[PBEsol] Pca2₁ Hf₀.₅Zr₀.₅O₂ with 18.8% Sn on the cation sites, mechanically free, single Hf₁₃Zr₁₃Sn₆O₆₄ SQS, monodomain, long axis as 1, polarization as 3, sign of P taken from the fluorite reference (remark: not checked against measurements): e33 = -2.45 C/m2, e31 = -3.54 C/m2, e32 = -2.16 C/m2, e15 = -0.54 C/m2, e24 = 0.37 C/m2
[LDA] Y-substituted polar orthorhombic HfO₂ with Y on 6.25% of cation sites and 1.56% of the O sites vacant to compensate it, one Hf₃₀Y₂O₆₃ quasi-random supercell as a single-domain (001) film, equibiaxial strain of +2%, Voigt axes set with 1 on the long axis and 3 on the polarization vector counted from the fluorite structure (remark: not checked against measurements): e33 = -1.92 C/m2, e31 = -2.02 C/m2, e32 = -1.51 C/m2, e15 = -0.39 C/m2, e24 = 0.52 C/m2
[r2SCAN+rVV10] Gd-substituted polar orthorhombic Hf₀.₅Zr₀.₅O₂ with Gd on 12.5% of cation sites and 3.12% of the O sites vacant to compensate it, one Hf₁₄Zr₁₄Gd₄O₆₂ quasi-random supercell as a single-domain (111) film, equibiaxial strain of 0%, Voigt axes set with 1 on the long axis and 3 on the polarization vector counted from the fluorite structure (remark: not checked against measurements): e33 = -0.75 C/m2, e31 = -0.16 C/m2, e32 = -1.10 C/m2, e15 = 0.22 C/m2, e24 = 0.73 C/m2
[LDA] Ca-substituted polar orthorhombic ZrO₂ with Ca on 3.12% of cation sites and 1.56% of the O sites vacant to compensate it, one Zr₃₁CaO₆₃ quasi-random supercell as a single-domain (111) film, equibiaxial strain of +2%, Voigt axes set with 1 on the long axis and 3 on the polarization vector counted from the fluorite structure (remark: not checked against measurements): e33 = -1.18 C/m2, e31 = -0.55 C/m2, e32 = -1.74 C/m2, e15 = -0.05 C/m2, e24 = 1.02 C/m2
[r2SCAN+rVV10] wurtzite-type AlN with magnesium substituted on 25% and tantalum on 12.5% of the cation sites, (0001) film, equibiaxial strain 0%, one SQS realization (Al₃₀Mg₁₂Ta₆N₄₈), single polarization domain (remark: not checked against measurements): e33 = 2.05 C/m2, e31 = -0.56 C/m2, e15 = -0.27 C/m2, e31,f = -1.55 C/m2
[r2SCAN+rVV10] wurtzite-type AlN with magnesium substituted on 12.5% and tungsten on 4.17% of the cation sites, fully relaxed, single Al₄₀Mg₆W₂N₄₈ SQS, single domain (remark: not checked against measurements): e33 = 1.85 C/m2, e31 = -0.60 C/m2, e15 = -0.27 C/m2, e31,f = -1.29 C/m2
[HSE06] Be-doped wurtzite ZnO with Be on 50% of cation sites, fully relaxed, single Zn₂₄Be₂₄O₄₈ SQS, single domain (remark: not checked against measurements; functionals disagree widely): e33 = -0.10 C/m2
[LDA] polar orthorhombic (Pca21) Hf0.5Zr0.5O2 with Sn on 6.25% of the cation sites, (001) film at +2% biaxial strain, one quasi-random Hf15Zr15Sn2O64 cell, single domain, axis 1 the long one and 3 along the polarization as counted from fluorite (remark: not checked against measurements): e33 = -2.47 C/m2, e31 = -2.97 C/m2, e32 = -2.02 C/m2, e15 = -0.52 C/m2, e24 = 0.49 C/m2
[LDA] Gd-doped wurtzite GaN with Gd on 16.7% of cation sites, (0001) film, equibiaxial strain +1%, one SQS realization (Ga₄₀Gd₈N₄₈), single polarization domain (remark: not checked against measurements): e33 = 1.50 C/m2, e31 = -0.53 C/m2, e15 = -0.30 C/m2, e31,f = -1.14 C/m2
[r2SCAN+rVV10] polar orthorhombic (Pca21) HfO2 with Gd on 6.25% of the cation sites, Si on 3.12% of the cation sites and compensating vacancies on 1.56% of the O sites, stress-free, one quasi-random Hf29Gd2SiO63 cell, single domain, axis 1 the long one and 3 along the polarization as counted from fluorite (remark: not checked against measurements): e33 = -0.81 C/m2, e31 = -0.78 C/m2, e32 = -0.94 C/m2, e15 = 0.06 C/m2, e24 = 0.74 C/m2
[LDA] wurtzite Al₀.₇₅Sc₀.₂₅N alloyed with Zn at 2.08% of the metal sites and O at 2.08% of the non-metal sites, fully relaxed, single Al₃₅Sc₁₂ZnN₄₇O SQS, single domain (remark: not checked against measurements): e33 = 2.47 C/m2, e31 = -0.77 C/m2, e15 = -0.31 C/m2, e31,f = -2.23 C/m2
[PBEsol] Pca2₁ ZrO₂ with 6.25% Ce on the cation sites, mechanically free, single Zr₃₀Ce₂O₆₄ SQS, monodomain, long axis as 1, polarization as 3, sign of P taken from the fluorite reference (remark: not checked against measurements): e33 = -1.66 C/m2, e31 = -1.50 C/m2, e32 = -1.80 C/m2, e15 = -0.21 C/m2, e24 = 0.78 C/m2
[PBEsol] polar orthorhombic (Pca21) HfO2 with Gd on 3.12% of the cation sites, Sc on 3.12% of the cation sites and compensating vacancies on 1.56% of the O sites, stress-free, one quasi-random Hf30GdScO63 cell, single domain, axis 1 the long one and 3 along the polarization as counted from fluorite (remark: not checked against measurements): e33 = -1.23 C/m2, e31 = -1.35 C/m2, e32 = -1.26 C/m2, e15 = -0.19 C/m2, e24 = 0.67 C/m2
[r2SCAN] O-substituted wurtzite AlN (anion-site fraction 6.25%) with compensating cation vacancies (cation-site fraction 2.08%), (0001) film at 0% biaxial strain, Al47N45O3 cell, single domain (remark: not checked against measurements): e33 = 1.43 C/m2, e31 = -0.62 C/m2, e15 = -0.31 C/m2, e31,f = -1.03 C/m2
[LDA] polar orthorhombic (Pca21) Hf0.5Zr0.5O2 with Co on 3.12% of the cation sites and compensating vacancies on 1.56% of the O sites, stress-free, one quasi-random Zr16Hf15CoO63 cell, single domain, axis 1 the long one and 3 along the polarization as counted from fluorite (remark: not checked against measurements; the gap is narrow, which makes responses unsure): e33 = -1.57 C/m2, e31 = -1.17 C/m2, e32 = -1.60 C/m2, e15 = -0.17 C/m2, e24 = 0.72 C/m2
[PBEsol] Zn-substituted polar orthorhombic Hf₀.₅Zr₀.₅O₂ with Zn on 3.12% of cation sites and 1.56% of the O sites vacant to compensate it, one Zr₁₆Hf₁₅ZnO₆₃ quasi-random supercell as a single-domain (001) film, equibiaxial strain of 0%, Voigt axes set with 1 on the long axis and 3 on the polarization vector counted from the fluorite structure (remark: not checked against measurements): e33 = -1.32 C/m2, e31 = -1.48 C/m2, e32 = -1.60 C/m2, e15 = -0.21 C/m2, e24 = 0.68 C/m2